First-principles data

| crystal | space group | method | result |
|---|---|---|---|
| orthorhombic Ga3Al2P3S3 | Pmm2 | r²SCAN | elastic constant (C44) 35.7 GPa; elastic constant (C55) 51.3 GPa; elastic constant (C66) 17.1 GPa |
| orthorhombic Cs2LiPO4 | Cmc2_1 | r²SCAN | mean on site force constant (Cs) 44 N/m; mean on site force constant (Li) 75 N/m; mean on site force constant (P) 978 N/m; mean on site force constant (O) 296 N/m |